First-principles data

Crystal & Symmetry & Functional & Elastic Debye temperature [K] \\
\hline
Zr$_{3}$Bi$_{2}$Sb & No. 63 & r2SCAN & 282.5 \\
Mn$_{3}$Co$_{2}$IrSi$_{6}$ & No. 12 & r2SCAN & 531.4 \\
WC$_{2}$ & No. 166 & HSE06 & 594.5 \\
CaCd & No. 62 & PBEsol & 187.0 \\
IrPb & Cmcm & PBEsol & 214.5 \\
ScAl$_{4}$N$_{5}$ & No. 44 & PBEsol & 769.6 \\
InB$_{3}$P$_{3}$As & No. 8 & PET-OMat-S (machine-learned potential) & 495.9 \\
HfMn2Al5 & I4/mmm & SevenNet-0 (machine-learned potential) & 345.9 \\